First-principles data

We ran r2SCAN-D4/SMD//B3LYP-D4 on HF attack on the germanium model cluster Ge(GeH<sub>3</sub>)(OH)<sub>2</sub>-GeH<sub>3</sub> with Ge–Ge bond rupture in aqueous solution (no added explicit waters, c(etchant) = 1 mol dm⁻³, adduct-free direct pathway) (remark: this method missed its lab check; ωB97M-V's barriers for Ge and SiGe are far above those from measured etch rates) and found that its Gibbs free energy of activation ΔG‡ at 25 °C for the greatest climb from the reactants or any previously reached minimum is 160.7 kJ/mol and its base-10 logarithm of the per-bond Eyring rate in s⁻¹ at 25 °C and an etchant concentration of 1 mol L⁻¹ is -15.4.